At the r²SCAN+rVV10 level, BiAl2As [I-42d, no. 122] shows a largest eigenvalue of κ_lat (r2SCAN, phonon BTE, T = 300 K) of 20.30 W/(m·K). According to r²SCAN, ScSbO4 [Pnc2, no. 30] has a largest eigenvalue of κ_lat (r2SCAN, phonon BTE, T = 300 K) of 19.70 W/(m·K) and a r2SCAN lattice thermal conductivity to linear CTE ratio κL/α at 300 K of 4.35 MW/m. At the r²SCAN level, CeCmO4 [P4/mmm, no. 123] (temperature: 300) (remark: without scattering by spins) shows a largest eigenvalue of κ_lat (r2SCAN, phonon BTE, T = 300 K) of 11.73 W/(m·K), an average lattice thermal conductivity κL at 300 K without isotope scattering (Boltzmann transport equation, r2SCAN) of 11.55 W/(m·K), a κL along a at 300 K (BTE, r2SCAN) of 11.73 W/(m·K), a component of the lattice thermal conductivity tensor along b at 300 K (DFT-r2SCAN, BTE) of 11.73 W/(m·K) and a c-axis lattice thermal conductivity at 300 K from the Boltzmann transport equation with r2SCAN of 11.16 W/(m·K). At the r²SCAN level, Ca3Si8P14 [P21/c, no. 14] shows a largest eigenvalue of κ_lat (r2SCAN, phonon BTE, T = 300 K) of 3.79 W/(m·K). At the r²SCAN level, NbSnBaRbO6 [F-43m, no. 216] (temperature: 300) shows a largest eigenvalue of κ_lat (r2SCAN, phonon BTE, T = 300 K) of 9.23 W/(m·K), an average lattice thermal conductivity κL at 300 K without isotope scattering (Boltzmann transport equation, r2SCAN) of 9.36 W/(m·K), a 4-phonon to total scattering rate ratio for heat-carrying modes (phonon BTE, r2SCAN, 300 K) of 4.0 %, a Λ at κ_cum/κL = 0.5 (r2SCAN phonon BTE, 300 K) of 43.0 nm, a κL along a at 300 K (BTE, r2SCAN) of 9.23 W/(m·K) and a component of the lattice thermal conductivity tensor along b at 300 K (DFT-r2SCAN, BTE) of 9.23 W/(m·K). At the r²SCAN level, Cs2SrSiS4 [P21/c] (temperature: 300) shows a largest eigenvalue of κ_lat (r2SCAN, phonon BTE, T = 300 K) of 0.56 W/(m·K), an average lattice thermal conductivity κL at 300 K without isotope scattering (Boltzmann transport equation, r2SCAN) of 0.47 W/(m·K), a 4-phonon to total scattering rate ratio for heat-carrying modes (phonon BTE, r2SCAN, 300 K) of 11.4 %, a Λ at κ_cum/κL = 0.5 (r2SCAN phonon BTE, 300 K) of 12.7 nm, a κL along a at 300 K (BTE, r2SCAN) of 0.39 W/(m·K) and a component of the lattice thermal conductivity tensor along b at 300 K (DFT-r2SCAN, BTE) of 0.45 W/(m·K). At the r²SCAN+rVV10 level, ZnAg2GeTe4 [Pc, no. 7] shows a largest eigenvalue of κ_lat (r2SCAN, phonon BTE, T = 300 K) of 1.01 W/(m·K). At the r²SCAN level, zinc-blende beryllium sulfide [F-43m, no. 216] shows a largest eigenvalue of κ_lat (r2SCAN, phonon BTE, T = 300 K) of 149.78 W/(m·K). At the r²SCAN level, zinc-blende boron nitride (temperature: 300, grain: 20) shows a largest eigenvalue of κ_lat (r2SCAN, phonon BTE, T = 300 K) of 849.81 W/(m·K), an average lattice thermal conductivity κL at 300 K without isotope scattering (Boltzmann transport equation, r2SCAN) of 1879.86 W/(m·K), a 4-phonon to total scattering rate ratio for heat-carrying modes (phonon BTE, r2SCAN, 300 K) of 0.6 %, a Λ at κ_cum/κL = 0.5 (r2SCAN phonon BTE, 300 K) of 316.5 nm, a κL along a at 300 K (BTE, r2SCAN) of 849.81 W/(m·K) and a component of the lattice thermal conductivity tensor along b at 300 K (DFT-r2SCAN, BTE) of 849.81 W/(m·K). Experiment gives it a thermal conductivity of 760 W/(m K) (cubic, 300 K). According to r²SCAN, Th2Pa2O9 [P-3m1] (temperature: 300) has a largest eigenvalue of κ_lat (r2SCAN, phonon BTE, T = 300 K) of 6.71 W/(m·K), an average lattice thermal conductivity κL at 300 K without isotope scattering (Boltzmann transport equation, r2SCAN) of 5.88 W/(m·K), a 4-phonon to total scattering rate ratio for heat-carrying modes (phonon BTE, r2SCAN, 300 K) of 5.1 %, a Λ at κ_cum/κL = 0.5 (r2SCAN phonon BTE, 300 K) of 20.8 nm, a κL along a at 300 K (BTE, r2SCAN) of 6.71 W/(m·K) and a component of the lattice thermal conductivity tensor along b at 300 K (DFT-r2SCAN, BTE) of 6.71 W/(m·K). According to r²SCAN, Sn3Sc2TeO12 [Cmm2, no. 35] (temperature: 300) has a largest eigenvalue of κ_lat (r2SCAN, phonon BTE, T = 300 K) of 21.42 W/(m·K), an average lattice thermal conductivity κL at 300 K without isotope scattering (Boltzmann transport equation, r2SCAN) of 20.59 W/(m·K), a 4-phonon to total scattering rate ratio for heat-carrying modes (phonon BTE, r2SCAN, 300 K) of 2.8 %, a Λ at κ_cum/κL = 0.5 (r2SCAN phonon BTE, 300 K) of 112.8 nm, a κL along a at 300 K (BTE, r2SCAN) of 20.99 W/(m·K) and a component of the lattice thermal conductivity tensor along b at 300 K (DFT-r2SCAN, BTE) of 18.01 W/(m·K). At the r²SCAN level, spinel magnesium indium oxide (temperature: 300) shows a largest eigenvalue of κ_lat (r2SCAN, phonon BTE, T = 300 K) of 24.69 W/(m·K), an average lattice thermal conductivity κL at 300 K without isotope scattering (Boltzmann transport equation, r2SCAN) of 24.79 W/(m·K), a 4-phonon to total scattering rate ratio for heat-carrying modes (phonon BTE, r2SCAN, 300 K) of 4.6 %, a Λ at κ_cum/κL = 0.5 (r2SCAN phonon BTE, 300 K) of 249.2 nm, a κL along a at 300 K (BTE, r2SCAN) of 24.69 W/(m·K) and a component of the lattice thermal conductivity tensor along b at 300 K (DFT-r2SCAN, BTE) of 24.69 W/(m·K). At the r²SCAN level, Rb2HgZn2GeTe6 [C2/c] (temperature: 300) shows a largest eigenvalue of κ_lat (r2SCAN, phonon BTE, T = 300 K) of 0.34 W/(m·K), an average lattice thermal conductivity κL at 300 K without isotope scattering (Boltzmann transport equation, r2SCAN) of 0.29 W/(m·K), a 4-phonon to total scattering rate ratio for heat-carrying modes (phonon BTE, r2SCAN, 300 K) of 20.1 %, a Λ at κ_cum/κL = 0.5 (r2SCAN phonon BTE, 300 K) of 15.2 nm, a κL along a at 300 K (BTE, r2SCAN) of 0.34 W/(m·K) and a component of the lattice thermal conductivity tensor along b at 300 K (DFT-r2SCAN, BTE) of 0.33 W/(m·K). According to r²SCAN, Pt7PdS8 [P-4, no. 81] (temperature: 300) has a largest eigenvalue of κ_lat (r2SCAN, phonon BTE, T = 300 K) of 25.15 W/(m·K), an average lattice thermal conductivity κL at 300 K without isotope scattering (Boltzmann transport equation, r2SCAN) of 26.97 W/(m·K), a 4-phonon to total scattering rate ratio for heat-carrying modes (phonon BTE, r2SCAN, 300 K) of 13.1 %, a Λ at κ_cum/κL = 0.5 (r2SCAN phonon BTE, 300 K) of 143.8 nm, a κL along a at 300 K (BTE, r2SCAN) of 24.79 W/(m·K) and a component of the lattice thermal conductivity tensor along b at 300 K (DFT-r2SCAN, BTE) of 24.79 W/(m·K). At the r²SCAN+rVV10 level, CsAsTe [P-421c, no. 114] (temperature: 300) shows a largest eigenvalue of κ_lat (r2SCAN, phonon BTE, T = 300 K) of 0.25 W/(m·K), an average lattice thermal conductivity κL at 300 K without isotope scattering (Boltzmann transport equation, r2SCAN) of 0.22 W/(m·K), a 4-phonon to total scattering rate ratio for heat-carrying modes (phonon BTE, r2SCAN, 300 K) of 16.1 %, a Λ at κ_cum/κL = 0.5 (r2SCAN phonon BTE, 300 K) of 7.0 nm, a κL along a at 300 K (BTE, r2SCAN) of 0.25 W/(m·K) and a component of the lattice thermal conductivity tensor along b at 300 K (DFT-r2SCAN, BTE) of 0.25 W/(m·K). According to r²SCAN, CdAg2GeTe4 [Pc, no. 7] has a largest eigenvalue of κ_lat (r2SCAN, phonon BTE, T = 300 K) of 0.95 W/(m·K). At the r²SCAN level, Nb2MgCu4Te8 [I-4m2, no. 119] (temperature: 300) shows a largest eigenvalue of κ_lat (r2SCAN, phonon BTE, T = 300 K) of 3.33 W/(m·K), an average lattice thermal conductivity κL at 300 K without isotope scattering (Boltzmann transport equation, r2SCAN) of 2.72 W/(m·K), a 4-phonon to total scattering rate ratio for heat-carrying modes (phonon BTE, r2SCAN, 300 K) of 9.9 %, a Λ at κ_cum/κL = 0.5 (r2SCAN phonon BTE, 300 K) of 73.6 nm, a κL along a at 300 K (BTE, r2SCAN) of 3.33 W/(m·K) and a component of the lattice thermal conductivity tensor along b at 300 K (DFT-r2SCAN, BTE) of 3.33 W/(m·K). According to r²SCAN+rVV10, In6Cu3TlGeSe13 [R3, no. 146] (temperature: 300) has a largest eigenvalue of κ_lat (r2SCAN, phonon BTE, T = 300 K) of 0.32 W/(m·K), an average lattice thermal conductivity κL at 300 K without isotope scattering (Boltzmann transport equation, r2SCAN) of 0.30 W/(m·K), a 4-phonon to total scattering rate ratio for heat-carrying modes (phonon BTE, r2SCAN, 300 K) of 21.0 %, a Λ at κ_cum/κL = 0.5 (r2SCAN phonon BTE, 300 K) of 2.4 nm, a κL along a at 300 K (BTE, r2SCAN) of 0.29 W/(m·K) and a component of the lattice thermal conductivity tensor along b at 300 K (DFT-r2SCAN, BTE) of 0.29 W/(m·K). According to r²SCAN, Bi2SrO6 [P-31m, no. 162] (temperature: 300, grain: 50) has a largest eigenvalue of κ_lat (r2SCAN, phonon BTE, T = 300 K) of 6.84 W/(m·K), an average lattice thermal conductivity κL at 300 K without isotope scattering (Boltzmann transport equation, r2SCAN) of 5.77 W/(m·K), a 4-phonon to total scattering rate ratio for heat-carrying modes (phonon BTE, r2SCAN, 300 K) of 4.7 %, a Λ at κ_cum/κL = 0.5 (r2SCAN phonon BTE, 300 K) of 37.8 nm, a κL along a at 300 K (BTE, r2SCAN) of 6.84 W/(m·K) and a component of the lattice thermal conductivity tensor along b at 300 K (DFT-r2SCAN, BTE) of 6.84 W/(m·K). At the r²SCAN level, zirconium germanate [I41/amd, no. 141] (temperature: 300) shows a largest eigenvalue of κ_lat (r2SCAN, phonon BTE, T = 300 K) of 15.48 W/(m·K), an average lattice thermal conductivity κL at 300 K without isotope scattering (Boltzmann transport equation, r2SCAN) of 14.05 W/(m·K), a 4-phonon to total scattering rate ratio for heat-carrying modes (phonon BTE, r2SCAN, 300 K) of 5.0 %, a Λ at κ_cum/κL = 0.5 (r2SCAN phonon BTE, 300 K) of 35.3 nm, a κL along a at 300 K (BTE, r2SCAN) of 13.01 W/(m·K) and a component of the lattice thermal conductivity tensor along b at 300 K (DFT-r2SCAN, BTE) of 13.01 W/(m·K). According to r²SCAN, ZnCuGePN4 [I-4, no. 82] (temperature: 300, grain: 20) has a largest eigenvalue of κ_lat (r2SCAN, phonon BTE, T = 300 K) of 16.58 W/(m·K), an average lattice thermal conductivity κL at 300 K without isotope scattering (Boltzmann transport equation, r2SCAN) of 13.99 W/(m·K), a 4-phonon to total scattering rate ratio for heat-carrying modes (phonon BTE, r2SCAN, 300 K) of 15.9 %, a Λ at κ_cum/κL = 0.5 (r2SCAN phonon BTE, 300 K) of 133.5 nm, a κL along a at 300 K (BTE, r2SCAN) of 11.89 W/(m·K) and a component of the lattice thermal conductivity tensor along b at 300 K (DFT-r2SCAN, BTE) of 11.89 W/(m·K). At the r²SCAN level, Al2Ga4O9 [P-3c1, no. 165] shows a largest eigenvalue of κ_lat (r2SCAN, phonon BTE, T = 300 K) of 14.45 W/(m·K). According to r²SCAN, gallium nitride (temperature: 300, grain: 20) has a largest eigenvalue of κ_lat (r2SCAN, phonon BTE, T = 300 K) of 232.16 W/(m·K), an average lattice thermal conductivity κL at 300 K without isotope scattering (Boltzmann transport equation, r2SCAN) of 314.76 W/(m·K), a 4-phonon to total scattering rate ratio for heat-carrying modes (phonon BTE, r2SCAN, 300 K) of 5.7 %, a Λ at κ_cum/κL = 0.5 (r2SCAN phonon BTE, 300 K) of 355.9 nm, a κL along a at 300 K (BTE, r2SCAN) of 229.74 W/(m·K) and a component of the lattice thermal conductivity tensor along b at 300 K (DFT-r2SCAN, BTE) of 229.74 W/(m·K). Experimentally, it has a thermal conductivity of 2 W/(cm K) (single crystal, 1e+18 carriers per cm³, in the basal plane, 298 K, n-type, laser flash). At the r²SCAN+rVV10 level, Sn2PbGeTe4 [Cm, no. 8] (temperature: 300) shows a largest eigenvalue of κ_lat (r2SCAN, phonon BTE, T = 300 K) of 1.19 W/(m·K), an average lattice thermal conductivity κL at 300 K without isotope scattering (Boltzmann transport equation, r2SCAN) of 1.00 W/(m·K), a 4-phonon to total scattering rate ratio for heat-carrying modes (phonon BTE, r2SCAN, 300 K) of 13.3 %, a Λ at κ_cum/κL = 0.5 (r2SCAN phonon BTE, 300 K) of 8.2 nm, a κL along a at 300 K (BTE, r2SCAN) of 0.79 W/(m·K) and a component of the lattice thermal conductivity tensor along b at 300 K (DFT-r2SCAN, BTE) of 1.19 W/(m·K).